First-principles data

HSE06 on r2SCAN+rVV10 geometries predicts that wurtzite ZnO doped with 8.33% Cd on the cation sites (ε = +1% (biaxial), (0001) film, Zn44Cd4O48 SQS supercell, collective wurtzite-to-wurtzite inversion via the layered-hexagonal geometry) has a calculated energy band gap (at the transition state) of 2.6 eV. rev-vdW-DF2 gives a bilayer of GaSe-type GaInS2 (S-Ga-In-S from the bottom) in AbbA BccB stacking (site order: bottom to top, uppercase = anion) (remark: not checked against measurements) a calculated energy band gap of 1.3 eV. HSE06 on r2SCAN+rVV10 geometries predicts that the AbC AbC-stacked PtSSe/PtSe2 heterobilayer with PtSSe on top, ordered Se-Pt-S from the bottom (registry given bottom first, anions in caps, strained to a shared lattice constant a) (remark: not checked against measurements) has a calculated energy band gap of 1.4 eV. HSE06 on r2SCAN+rVV10 geometries predicts that cation-codoped polar orthorhombic ZrO2 containing La (6.25% of cation sites) and W (3.12% of cation sites) (zero stress, single Zr29La2WO64 SQS, homogeneous polarization switching via Pbcm, O ions crossing the cation planes) has a calculated energy band gap (at the transition state) of 3.9 eV.